Simulation summary

r2SCAN on HSE06 geometries run on 4H-SiC [P63mc], Be on C's site, 4H polytype, charge +1, spin 3/2, on the quasi-cubic site of C, about C3v symmetry, nucleus: C with 4 Si at 1.87 to 1.89 Å, 3.17 Å from the atom with the most spin, mean of 3 alike (remark: this charge is never the stable one) finished: ∫(ρ↑ − ρ↓) dV over the atom's Voronoi cell = 0.055 electrons
HSE run on zinc-blende GaP [F-43m], Te on P's site next to a vacancy of Ga, charge -1, spin 1/2, about Cs symmetry, nucleus: P with 4 Ga at 2.36 to 2.38 Å, 3.79 Å from the atom with the most spin finished: ∫(ρ↑ − ρ↓) dV over the atom's Voronoi cell = 0.039 electrons, integrated s spin density inside the atomic PAW sphere = 0.002 electrons, Np↑ − Np↓ in the atom's PAW sphere = 0.023 electrons
PBEsol on HSE06 geometries run on monoclinic HfO2 [P21/c], F on O's site next to S on O's site, charge 0, spin 1/2, on the O site with 3 Hf at a mean 2.08 Å and the O site with 3 Hf at a mean 2.08 Å, about C1 symmetry, nucleus: Hf with 5 O at 2.12 to 2.20 Å, 1 F at 2.30 Å and 1 S at 2.40 Å, with the most spin (remark: this charge is never the stable one) finished: ∫(ρ↑ − ρ↓) dV over the atom's Voronoi cell = 0.276 electrons
HSE run on diamond cubic silicon [Fd-3m, no. 227], substitutional Pt neighboring substitutional Sb (PtSi–SbSi), charge 0, spin 1/2, about Cs symmetry, nucleus: Si with 1 Pt at 2.33 Å and 3 Si at 2.33 to 2.36 Å, 2.33 Å from the atom with the most spin finished: ∫(ρ↑ − ρ↓) dV over the atom's Voronoi cell = 0.216 electrons, integrated s spin density inside the atomic PAW sphere = 0.015 electrons, Np↑ − Np↓ in the atom's PAW sphere = 0.078 electrons
HSE run on wurtzite aluminum nitride [P63mc, no. 186], Zr replacing Al neighboring a vacant N site (ZrAl–VN), charge -1, spin 1/2, about Cs symmetry, nucleus: Al with 4 N at 1.87 to 1.90 Å, 5.3 Å from the atom with the most spin, mean of 2 alike finished: ∫(ρ↑ − ρ↓) dV over the atom's Voronoi cell = 0.010 electrons, integrated s spin density inside the atomic PAW sphere = 0.003 electrons, Np↑ − Np↓ in the atom's PAW sphere = 0.004 electrons, d contribution to the site's PAW-sphere spin magnetisation = 0.001 electrons
r2SCAN on HSE06 geometries run on alpha-quartz silica, B replacing Si neighboring an interstitial Na atom (B(Si)–Na(i)), charge -1, spin 1/2, about C1 symmetry, nucleus: Si with 4 O at 1.66 to 1.75 Å, with the most spin (remark: this charge is never the stable one) finished: ∫(ρ↑ − ρ↓) dV over the atom's Voronoi cell = 0.496 electrons
HSE run on ordered Hf0.5Zr0.5O2 [Pc, no. 7], C replacing O neighboring F replacing O (CO–FO), polar orthorhombic phase, Hf and Zr in alternate (001) planes, charge -2, spin 1/2, on the O site with 1 Hf and 2 Zr at a mean 2.11 Å and the O site with 2 Hf and 2 Zr at a mean 2.19 Å, about C1 symmetry, nucleus: F with 2 Zr at 2.14 to 2.37 Å and 1 Hf at 2.27 Å, part of the defect, 2.14 Å from the atom with the most spin finished: ∫(ρ↑ − ρ↓) dV over the atom's Voronoi cell = 0.018 electrons, Np↑ − Np↓ in the atom's PAW sphere = 0.001 electrons
HSE run on monoclinic ZrO2 [P21/c], Cl on O's site next to Nb on Zr's site, charge +1, spin 1/2, on the O site with 3 Zr at a mean 2.09 Å, about C1 symmetry, nucleus: Zr with 7 O at 2.05 to 2.26 Å, 3.48 Å from the atom with the most spin finished: ∫(ρ↑ − ρ↓) dV over the atom's Voronoi cell = 0.005 electrons, integrated s spin density inside the atomic PAW sphere = 0.002 electrons, d contribution to the site's PAW-sphere spin magnetisation = 0.003 electrons